First-principles data

rev-vdW-DF2 predicts that Mo$_{2}$ZrS$_{4}$Te$_{2}$ in #164 has a volume per atom of 21.3 Å^3/atom.
GGA-PBEsol predicts that ordered Cd$_{0.75}$Zn$_{0.25}$Se$_{0.25}$Te$_{0.75}$ in #156 has a volume per atom of 31.1 Å^3/atom.